the reaction MoOBr3* → MoOBr2* + Br* on Mo(110) precovered with 8.9 C per nm², 1.12 nm² cell by r2SCAN+rVV10//rev-vdW-DF2 (remark: the same calculation in rev-vdW-DF2 missed its lab check on clean surfaces' barriers; the surface itself rearranges; the layer rearranges into a higher form than its reference, and a lower one may exist; an adsorbed state may be short-lived; the layer rearranges into a lower form than its reference; the layer has a lower arrangement that the search missed; may include a further rebuilding of the surface) → reverse activation energy relative to the separately adsorbed products 1.15 eV
splitting of surface-bound CH₃C(CH₃)NC into surface-bound CH₃C(CH₂)NC and H on the Ni/Si-terminated (111) face of NiSi already carrying 13.0 adsorbed silicon atoms per square nanometer, slab cell with a surface area of 1.16 nm² by optB88-vdW//rev-vdW-DF2 (remark: the same calculation in rev-vdW-DF2 missed its lab check on clean surfaces' barriers; the surface itself rearranges) → reverse activation energy relative to the separately adsorbed products 0.97 eV
SiH₄* → SiH₃* + H* on Si-terminated C54-TiSi₂(111) with 17.6 Ti/nm² preadsorbed, slab cell with a surface area of 1.36 nm² by r2SCAN+rVV10//rev-vdW-DF2 (remark: the same calculation in rev-vdW-DF2 missed its lab check on clean surfaces' barriers; the program warned about an electronic state; an adsorbed state may be short-lived; the saddle is mainly another motion than the bond's breaking) → reverse activation energy relative to the separately adsorbed products 2.70 eV
the reaction (CH3)3CN* → CH3C(CH2)(CH3)N* + H* on Si-terminated tetragonal MoSi2(112) precovered with 7.3 N per nm², 1.24 nm² cell by r2SCAN+rVV10//rev-vdW-DF2 (remark: the same calculation in rev-vdW-DF2 missed its lab check on clean surfaces' barriers; the surface itself rearranges; the layer rearranges into a higher form than its reference, and a lower one may exist; the layer has a lower arrangement that the search missed; may include a further rebuilding of the surface) → reverse activation energy relative to the separately adsorbed products 2.46 eV
reaction Al(N(CH3)2)2* → Al(N(CH3)2)* + N(CH3)2* on Al-terminated θ-CuAl2(001) precovered with 13.7 O per nm², slab cell with a surface area of 1.46 nm² by RPBE//rev-vdW-DF2 (remark: the surface itself rearranges; the layer rearranges into a lower form than its reference; the layer has a lower arrangement that the search missed; the saddle has no imaginary mode on a rigid slab; may include a further rebuilding of the surface) → reverse activation energy relative to the separately adsorbed products 0.75 eV
SiH decomposition (SiH* → H* + Si*) over F-modified Ru(0001) with 11.8 F adatoms per nm², slab cell with a surface area of 1.02 nm² by RPBE//rev-vdW-DF2 (remark: only an estimate, as no saddle converged) → reverse activation energy relative to the separately adsorbed products 0.43 eV, change in apparent activation energy relative to the clean surface, both measured from the gas phase 2.12 eV
OH(ads) → H(ads) + O(ads) on Rh(111) with 9.9 O atoms per nm² preadsorbed, slab cell with a surface area of 1.01 nm² by RPBE//rev-vdW-DF2 (remark: the layer rearranges into a higher form than its reference, and a lower one may exist; the search may have missed a lower arrangement of the layer; the products may have a lower form, or attract) → reverse activation energy relative to the separately adsorbed products 0.64 eV
the reaction CH2* → CH* + H* on Ir(111) precovered with 5.8 I per nm², 1.03 nm² cell by rev-vdW-DF2 (remark: this method missed its lab check on clean surfaces' barriers; the saddle is mainly another motion than the bond's breaking) → reverse activation energy relative to the separately adsorbed products 0.78 eV
reaction Sc(Cp)* → Sc(cyclo[CCHCHCHCH])* + H* on Al/Sc-terminated Al3Sc(111) precovered with 13.8 Al per nm², slab cell with a surface area of 1.16 nm² by rev-vdW-DF2 (remark: this method missed its lab check on clean surfaces' barriers; the surface itself rearranges) → reverse activation energy relative to the separately adsorbed products 1.19 eV
dissociation step CHCC(a) → CH(a) + C2(a) on the Si-terminated CoSi₂(111) slab with extra Si preadsorbed at an areal density of 16.1 nm⁻², slab cell with a surface area of 1.12 nm² by r2SCAN+rVV10//rev-vdW-DF2 (remark: the same calculation in rev-vdW-DF2 missed its lab check on clean surfaces' barriers; the barrier may be too high, as the path starts above the reactants' lowest state; the surface itself rearranges; the products may have a lower form, or attract) → reverse activation energy relative to the separately adsorbed products 0.86 eV
reaction CH4* → CH3* + H* on Al-terminated RuAl(100) precovered with 5.6 CH3 per nm², slab cell with a surface area of 1.07 nm² by optB88-vdW//rev-vdW-DF2 (remark: the same calculation in rev-vdW-DF2 missed its lab check on clean surfaces' barriers; the layer rearranges into a higher form than its reference, and a lower one may exist) → reverse activation energy relative to the separately adsorbed products 1.13 eV
the reaction AlH(CH3)2* → AlH(CH3)* + CH3* on Al/Ni-terminated NiAl(110) precovered with 12.8 Al per nm², 0.94 nm² cell by rev-vdW-DF2 (remark: this method missed its lab check on clean surfaces' barriers; an adsorbed state may be short-lived; the surface itself rearranges) → reverse activation energy relative to the separately adsorbed products 0.23 eV
reaction SiH2SiH2* → 2 SiH2* on Co/Si-terminated CoSi(100) precovered with 12.8 Si per nm², slab cell with a surface area of 1.17 nm² by optB88-vdW//rev-vdW-DF2 (remark: the same calculation in rev-vdW-DF2 missed its lab check on clean surfaces' barriers) → reverse activation energy relative to the separately adsorbed products 1.07 eV, change in apparent activation energy relative to the clean surface, both measured from the gas phase 1.68 eV